Calculated properties

Crystal  System  Method  Remark  EB(Ir 4f7/2) (EF = 0, calibrated to one experimental line) [eV]  Ir 4f7/2 CLS relative to the substrate component [eV]
bare Ir(111)  surface Ir atom (bonded to 9 Ir, and to O of the adsorbate; 0.1 Å above the adsorbate-free surface's top heavy atom; one of 4 alike) beside reacted H2O2 (split into H2O (on Ir) and O (on Ir)), coverage 0.98 per nm²  RPBE ΔSCF on r²SCAN+rVV10 geometries  other products may be lower  60.58  -0.23